Computed values

initially clean ZrN(100) after adsorption of 28.6 F atoms per nm², reaction F(g) → F(surface), 0.84 nm^2 surface supercell | RPBE//r2SCAN+rVV10 (remark: not checked against measurements; a rebuilt layer, which a real surface needn't reach; its electronic state is in doubt; the slab may be too thin) | mean energy of reaction for building up this coverage from zero: -4.83 eV
I-covered Ge(100) at 4.7 I atoms/nm², starting from the clean p(2×2) buckled-dimer surface, reaction I(g) → I(surface), 1.28 nm^2 surface supercell | r2SCAN+rVV10 (remark: this method missed its lab check on metals) | mean energy of reaction for building up this coverage from zero: -2.69 eV